DFT results

ScYSe₂ [P3̄m1], point defect Sc_Y⁰, 36-atom supercell, referenced to the pure elements; PET-OMAD-S (machine-learned potential); E_form 0.34 eV